1. (10-11)-oriented Ti2Ni2Zn3 surface (#166), d_slab = 10.7 Å: DFT (r2SCAN) theoretical band gap 0.0 eV
2. CdAs2 (cadmium diarsenide) (#33), (100) surface plane, d_slab = 10.3 Å: DFT (r2SCAN) E_vac − E_VBM 4.7 eV
3. BeAg2SiTe3Se (#1): hybrid DFT (HSE06) theoretical band gap 2.0 eV
4. Sc2Co2Si (C2/m), neutral Sc vacancy, 35-atom cell, from the pure elements: hybrid DFT (HSE06) (remark: doubtful: it includes the strain energy of another functional's geometry) defect formation energy 3.1 eV